DFT results

HSE06 hybrid DFT gives the C_B defect in c-BN (charge 0, spin 1/2, about C3v symmetry, nucleus: B with 4 N at 1.55 to 1.60 Å, 2.56 Å from the atom with the most spin, mean of 6 alike) (remark: this charge is never the stable one) a ¹¹B quadrupolar coupling constant CQ of 0.46 MHz, an asymmetry parameter η of 0.43, a spin-up minus spin-down electron count in the atom's Voronoi cell of 0.009 electrons, a l = 0 projected spin population in the atom's PAW sphere of 0.001 electrons and a p-orbital spin population in the atom's PAW sphere of 0.005 electrons. rev-vdW-DF2//r2SCAN+rVV10 predicts that the reaction [C6H6N]* + Ru(C6H6)(chd) → [C6H6N]Ru(C6H6)* + chd (Ru(C6H6)(chd) = (benzene)(1,3-cyclohexadiene)ruthenium) at a full inhibitor layer of aniline (bound by aniline → C6H6N* + ½ H2; 4.5 per nm²) on TiN(100) (clean surface) (A = 1.78 nm² per cell) (remark: not checked against measurements; from a constrained structure, not a true saddle) has a TS energy relative to separated reactants of 5.11 eV and an activation energy from the adsorbed state of 5.61 eV. ωB97M-V//ωB97X-D3(BJ) predicts that the gas-phase dissociative electron attachment e⁻ + Si(OMe)3(O2CH) → Si(OMe)3 + O2CH⁻ (remark: not checked against measurements) has a 0 K thermochemical limit for the reaction of 2.12 eV. PBE0-D3(BJ) gives gaseous BCl2(NEtMe) a B-Cl bond length (central atom to ligand) of 1.769 Å, a B-N bond length (central atom to ligand) of 1.387 Å, an IAO partial charge of the central B atom of 0.21 e and a QTAIM atomic charge q(B) at the central atom of 2.11 e.